amorphous Ga-Zn mixed oxide with a molar Ga-to-Zn ratio of 1:2, O atom (bonded to 4 Zn at 1.94 to 2.23 Å), quenched, defect-free, sample ID 4
functional: HSE06 on r2SCAN geometries
remark: such values missed their lab check; a learned potential made the glass; the sign means little, as η is near 1
¹⁷O C_Q: 0.67 MHz

amorphous In-Zn mixed oxide with a molar In-to-Zn ratio of 1:2, O atom (bonded to 2 In and 2 Zn; 3.36 Å from the defect) (the higher in coupling of 2 such) at an O vacancy (charge +2; the missing O was bonded to 2 In and 2 Zn; nearest metals Zn at 2.3 Å, Zn at 2.3 Å, In at 2.7 Å, In at 3.0 Å and Zn at 3.0 Å)
functional: r2SCAN
remark: such values missed their lab check; a learned potential made the glass
¹⁷O C_Q: 2.05 MHz
quadrupolar asymmetry: 0.88